Simulation summary

| formula | space group | functional | result |
|---|---|---|---|
| GeSc₄Te₇ | P3̄m1, trigonal | vdW-DF-cx | electron effective mass m* 0.64 m_0 |
| half-Heusler TiNiSi | - | PET-MAD-S 1.6 (machine-learned potential) | lowest optical phonon frequency at Γ (imaginary shown as negative) 313.5 cm-1 |